Formula  Symmetry  Functional  Remark  Result  expt.
C2/m AlWO4(20-1) on R3m MoS2(0001)  -  r2SCAN+rVV10 with HSE06 band edges  -  VBO (film − the substrate) -1.60 eV; CBO (film − the substrate) -0.679 eV  -
C2/m Ga2O3 (100) on top of C2/m Al2O3 (100)  -  r2SCAN+rVV10 with HSE06 band edges  -  VBO (film − the substrate) -0.555 eV; CBO (film − the substrate) -3.03 eV  the interface of Ga2O3 with Al2O3: valence band offset 0.48 eV (in size, film on (-201) Ga2O3, XPS), conduction band offset 2.23 eV (Al2O3's edge is the higher, film, ALD Al2O3, type I, error 0.6 eV, XPS and REELS gaps)
P63/mmc Zn (0001) on P63mc AlN (10-10)  -  r2SCAN+rVV10 with HSE06 band edges  this method failed a lab check: a barrier's change between two metals on one substrate  n-type Schottky barrier height 2.69 eV; p-type Schottky barrier height 2.96 eV  -
Cmcm ScSi (010)/I4/mmm NbGa3 (101) interface, coincidence cell 3  -  r2SCAN+rVV10  -  separation work 2.15 J m-2; shortest nearest-neighbor distance across the interface 2.45 Å; CPD -1.84 eV  -
Fm-3m NaCl (100)/I-4 ZnIn2Te4 (100) interface  -  r2SCAN+rVV10  -  separation work 0.106 J m-2; shortest nearest-neighbor distance across the interface 3.48 Å; interface dipole barrier -0.0381 eV  -
F-43m BeTe(110) on Fd-3m Ge(110)  -  r2SCAN+rVV10 with HSE06 band edges  -  VBO (film − the substrate) -1.10 eV; CBO (film − the substrate) 0.611 eV  -
P-3m1 Ta2C (0001)/Fm-3m TaN (100) interface  -  r2SCAN+rVV10  -  separation work 3.85 J m-2; shortest nearest-neighbor distance across the interface 2.25 Å; CPD 1.97 eV  -
Hf6CoGe2  P-62m  r²SCAN  -  bulk modulus 139 GPa  -
P4132 Ta3Al2C (100)/Fm-3m KCl (100) interface  -  r2SCAN+rVV10  this method failed a lab check: work of separation  separation work 0.649 J m-2  -
P2/c InTaO4 (110)/Pm-3m LaAlO3 (110) interface  -  r2SCAN+rVV10  -  separation work 2.26 J m-2; shortest nearest-neighbor distance across the interface 1.90 Å; interface dipole barrier 0.0221 eV  -
P2/c MgWO4 (110)/Pbcn MgNb2O6 (010) interface, coincidence cell 2  -  r2SCAN+rVV10  -  separation work 0.921 J m-2; shortest nearest-neighbor distance across the interface 2.02 Å; interface dipole barrier 0.348 eV  -
Fm-3m LaS (100)/Fm-3m LaSe (100) interface  -  r2SCAN+rVV10  -  separation work 1.64 J m-2; shortest nearest-neighbor distance across the interface 2.91 Å; CPD -0.334 eV  -
Ba3ReN4Br  Pnma  r2SCAN+rVV10  -  G 22 GPa; Young's modulus 58 GPa  -
F-43m CdSe (110) on top of I4/mmm Bi2O2Te (103)  -  r2SCAN+rVV10 with HSE06 band edges  -  VBO (film − the substrate) -0.749 eV; CBO (film − the substrate) 0.440 eV  -
Fd-3m Ge (100) on top of Fm-3m Ba2MgWO6 (100)  -  r2SCAN+rVV10 with HSE06 band edges  -  VBO (film − the substrate) 3.19 eV; CBO (film − the substrate) -0.427 eV  -
R-3m RbHoSe2(0001) on P63/mmc WSe2(0001)  -  r2SCAN+rVV10 with HSE06 band edges  4f levels left out  VBO (film − the substrate) 1.05 eV; CBO (film − the substrate) 2.20 eV  -